V$_5$Cs$_2$O$_{13}$(110) surface [#107], O-terminated, with O, half a plane of Cs, V and 2 O beneath, from the bulk band edges by r2SCAN+U -> ionization potential 5.89 eV
ZnBa$_2$SbP(001) surface [#11], Ba-terminated, with Sb beneath, from the bulk band edges by HSE06 -> ionization potential 2.43 eV
orthorhombic silver gallium disulfide(010) surface, S-terminated, with AgGa beneath, from the bulk band edges by HSE06 -> ionization potential 6.63 eV
Gd6MoO12 [R-3], (0001) surface, ending in 3 O over 3 O and 3 Gd, from the bulk band edges by HSE06 -> ionization potential 6.77 eV